| formula | symmetry | theory | result |
|---|---|---|---|
| ZnBeS<sub>2</sub> | Pna2<sub>1</sub>, no. 33 | r2SCAN | electric field gradient V<sub>zz</sub> at Zn 0.52 ×10²¹ V/m²; η<sub>Q</sub>(Zn) 0.75; modulus of the zinc nuclear quadrupole coupling e²Qq/h 1.53 MHz; position of the highest-frequency peak in the zinc NQR spectrum 0.423 MHz; electric field gradient V<sub>zz</sub> at Be 0.027 ×10²¹ V/m²; η<sub>Q</sub>(Be) 0.36 |
| Rb<sub>6</sub>AuH<sub>2</sub>Cl<sub>3</sub> | C2/m, no. 12 | r²SCAN+rVV10 | electric field gradient V<sub>zz</sub> at H -0.008 ×10²¹ V/m²; η<sub>Q</sub>(H) 0.96; modulus of the hydrogen nuclear quadrupole coupling e²Qq/h 0.0005 MHz; position of the highest-frequency peak in the hydrogen NQR spectrum 0.0005 MHz |
| NaHIBr | Cm, no. 8 | r²SCAN+rVV10 | electric field gradient V<sub>zz</sub> at Na -0.27 ×10²¹ V/m²; η<sub>Q</sub>(Na) 0.57; modulus of the sodium nuclear quadrupole coupling e²Qq/h 0.689 MHz; position of the highest-frequency peak in the sodium NQR spectrum 0.363 MHz; electric field gradient V<sub>zz</sub> at H 0.51 ×10²¹ V/m²; η<sub>Q</sub>(H) 0.01 |
| Na<sub>2</sub>CuIrF<sub>7</sub> | Imma, no. 74 | r2SCAN | electric field gradient V<sub>zz</sub> at Cu 25.6 ×10²¹ V/m²; η<sub>Q</sub>(Cu) 0.10; modulus of the copper nuclear quadrupole coupling e²Qq/h 136 MHz; position of the highest-frequency peak in the copper NQR spectrum 68.1 MHz |
| RbGaTe2 | I4/mcm | r²SCAN+rVV10 | electric field gradient V<sub>zz</sub> at Rb 5.24 ×10²¹ V/m²; η<sub>Q</sub>(Rb) 0.00; modulus of the rubidium nuclear quadrupole coupling e²Qq/h 16.9 MHz; position of the highest-frequency peak in the rubidium NQR spectrum 8.45 MHz; electric field gradient V<sub>zz</sub> at Ga -1.57 ×10²¹ V/m²; η<sub>Q</sub>(Ga) 0.00 |
| NaMnP | P4/nmm | r2SCAN | electric field gradient V<sub>zz</sub> at Na -0.41 ×10²¹ V/m²; η<sub>Q</sub>(Na) 0.00; modulus of the sodium nuclear quadrupole coupling e²Qq/h 1.04 MHz; position of the highest-frequency peak in the sodium NQR spectrum 0.518 MHz; electric field gradient V<sub>zz</sub> at Mn 2.56 ×10²¹ V/m²; η<sub>Q</sub>(Mn) 0.00 |
| Fe<sub>3</sub>Co | Imma, no. 74 | r2SCAN | electric field gradient V<sub>zz</sub> at Co -1.53 ×10²¹ V/m²; η<sub>Q</sub>(Co) 0.19; modulus of the cobalt nuclear quadrupole coupling e²Qq/h 15.5 MHz; position of the highest-frequency peak in the cobalt NQR spectrum 3.31 MHz |
| Ti<sub>2</sub>Rh<sub>2</sub>In | P4/mbm, no. 127 | r2SCAN | electric field gradient V<sub>zz</sub> at In 9.46 ×10²¹ V/m²; η<sub>Q</sub>(In) 0.00; modulus of the indium nuclear quadrupole coupling e²Qq/h 177 MHz; position of the highest-frequency peak in the indium NQR spectrum 29.4 MHz |
| Ga<sub>2</sub>GeBi | I-42d, no. 122 | r²SCAN+rVV10 | electric field gradient V<sub>zz</sub> at Ga -6.29 ×10²¹ V/m²; η<sub>Q</sub>(Ga) 0.72; modulus of the gallium nuclear quadrupole coupling e²Qq/h 26.0 MHz; position of the highest-frequency peak in the gallium NQR spectrum 14.1 MHz; electric field gradient V<sub>zz</sub> at Ge -1.33 ×10²¹ V/m²; η<sub>Q</sub>(Ge) 0.00 |
| Ni<sub>2</sub>GeSi | P2<sub>1</sub>/m, no. 11 | r2SCAN | electric field gradient V<sub>zz</sub> at Ge 6.13 ×10²¹ V/m²; η<sub>Q</sub>(Ge) 0.94; modulus of the germanium nuclear quadrupole coupling e²Qq/h 29.1 MHz; position of the highest-frequency peak in the germanium NQR spectrum 4.48 MHz; electric field gradient V<sub>zz</sub> at Si -2.12 ×10²¹ V/m²; η<sub>Q</sub>(Si) 0.82 |
| La2Co2Al2C | C2/m | r2SCAN | electric field gradient V<sub>zz</sub> at C -3.17 ×10²¹ V/m²; η<sub>Q</sub>(C) 0.21 |
| CuInTeO<sub>6</sub> | P4<sub>2</sub>nm, no. 102 | r2SCAN | electric field gradient V<sub>zz</sub> at Cu 1.04 ×10²¹ V/m²; η<sub>Q</sub>(Cu) 0.27; modulus of the copper nuclear quadrupole coupling e²Qq/h 5.51 MHz; position of the highest-frequency peak in the copper NQR spectrum 2.79 MHz; electric field gradient V<sub>zz</sub> at In 5.31 ×10²¹ V/m²; η<sub>Q</sub>(In) 0.42 |
| Ba<sub>2</sub>ZrTaS<sub>6</sub> | R-3m, no. 166 | r2SCAN | electric field gradient V<sub>zz</sub> at Zr -6.16 ×10²¹ V/m²; η<sub>Q</sub>(Zr) 0.00; modulus of the zirconium nuclear quadrupole coupling e²Qq/h 26.2 MHz; position of the highest-frequency peak in the zirconium NQR spectrum 7.87 MHz |
| Mg<sub>2</sub>Rh<sub>2</sub>PdZn<sub>5</sub> | P4/mbm, no. 127 | r2SCAN | electric field gradient V<sub>zz</sub> at Pd 2.16 ×10²¹ V/m²; η<sub>Q</sub>(Pd) 0.00; modulus of the palladium nuclear quadrupole coupling e²Qq/h 34.5 MHz; position of the highest-frequency peak in the palladium NQR spectrum 10.4 MHz |
| NaSr<sub>3</sub>Sb<sub>2</sub>H | Immm, no. 71 | r²SCAN+rVV10 | electric field gradient V<sub>zz</sub> at Na -0.27 ×10²¹ V/m²; η<sub>Q</sub>(Na) 0.66; modulus of the sodium nuclear quadrupole coupling e²Qq/h 0.689 MHz; position of the highest-frequency peak in the sodium NQR spectrum 0.368 MHz; electric field gradient V<sub>zz</sub> at Sb 4.97 ×10²¹ V/m²; η<sub>Q</sub>(Sb) 0.56 |
| LaNiPuO6 | P-31c | r²SCAN+U | electric field gradient V<sub>zz</sub> at La -11.1 ×10²¹ V/m²; η<sub>Q</sub>(La) 0.00; modulus of the lanthanum nuclear quadrupole coupling e²Qq/h 55.5 MHz; position of the highest-frequency peak in the lanthanum NQR spectrum 11.9 MHz; electric field gradient V<sub>zz</sub> at Ni -0.63 ×10²¹ V/m²; η<sub>Q</sub>(Ni) 0.00 |
| BeSnF<sub>4</sub> | P2<sub>1</sub>/m, no. 11 | r²SCAN+rVV10 | electric field gradient V<sub>zz</sub> at Be 0.112 ×10²¹ V/m²; η<sub>Q</sub>(Be) 0.10; modulus of the beryllium nuclear quadrupole coupling e²Qq/h 0.144 MHz; position of the highest-frequency peak in the beryllium NQR spectrum 0.072 MHz; electric field gradient V<sub>zz</sub> at Sn -17.7 ×10²¹ V/m²; η<sub>Q</sub>(Sn) 0.12 |
| NaYbCu<sub>2</sub>F<sub>8</sub> | I422, no. 97 | r²SCAN+U | electric field gradient V<sub>zz</sub> at Na 0.45 ×10²¹ V/m²; η<sub>Q</sub>(Na) 0.00; modulus of the sodium nuclear quadrupole coupling e²Qq/h 1.14 MHz; position of the highest-frequency peak in the sodium NQR spectrum 0.572 MHz; electric field gradient V<sub>zz</sub> at Cu -17.3 ×10²¹ V/m²; η<sub>Q</sub>(Cu) 0.04 |
| YNi<sub>5</sub>Ge<sub>2</sub> | Immm, no. 71 | r2SCAN | electric field gradient V<sub>zz</sub> at Y -4.60 ×10²¹ V/m²; η<sub>Q</sub>(Y) 0.73; electric field gradient V<sub>zz</sub> at Ge 5.57 ×10²¹ V/m²; η<sub>Q</sub>(Ge) 0.27; modulus of the germanium nuclear quadrupole coupling e²Qq/h 26.4 MHz; position of the highest-frequency peak in the germanium NQR spectrum 4.38 MHz |
| SrAgSF | P4/nmm | r2SCAN | electric field gradient V<sub>zz</sub> at Ag -1.47 ×10²¹ V/m²; η<sub>Q</sub>(Ag) 0.00; electric field gradient V<sub>zz</sub> at Sr 2.36 ×10²¹ V/m²; η<sub>Q</sub>(Sr) 0.00; modulus of the strontium nuclear quadrupole coupling e²Qq/h 17.4 MHz; position of the highest-frequency peak in the strontium NQR spectrum 2.91 MHz |
| Sr2Zn4Sn3Ge | P-4m2 | r2SCAN | electric field gradient V<sub>zz</sub> at Sr 1.74 ×10²¹ V/m²; η<sub>Q</sub>(Sr) 0.13; modulus of the strontium nuclear quadrupole coupling e²Qq/h 12.8 MHz; position of the highest-frequency peak in the strontium NQR spectrum 2.13 MHz; electric field gradient V<sub>zz</sub> at Ge -12.7 ×10²¹ V/m²; η<sub>Q</sub>(Ge) 0.00 |
| Ba<sub>2</sub>Mg<sub>3</sub>Cu<sub>2</sub> | C2/m, no. 12 | r2SCAN | electric field gradient V<sub>zz</sub> at Ba -7.95 ×10²¹ V/m²; η<sub>Q</sub>(Ba) 0.69; modulus of the barium nuclear quadrupole coupling e²Qq/h 45.4 MHz; position of the highest-frequency peak in the barium NQR spectrum 24.4 MHz; electric field gradient V<sub>zz</sub> at Cu 3.81 ×10²¹ V/m²; η<sub>Q</sub>(Cu) 0.46 |
| Ba<sub>2</sub>LaTaO<sub>6</sub> | R-3, no. 148 | r2SCAN | electric field gradient V<sub>zz</sub> at O -1.25 ×10²¹ V/m²; η<sub>Q</sub>(O) 0.80; modulus of the oxygen nuclear quadrupole coupling e²Qq/h 0.776 MHz; position of the highest-frequency peak in the oxygen NQR spectrum 0.212 MHz |
| YSc<sub>2</sub>Au<sub>4</sub>In | R-3m, no. 166 | r2SCAN | electric field gradient V<sub>zz</sub> at In -0.28 ×10²¹ V/m²; η<sub>Q</sub>(In) 0.00; modulus of the indium nuclear quadrupole coupling e²Qq/h 5.15 MHz; position of the highest-frequency peak in the indium NQR spectrum 0.858 MHz |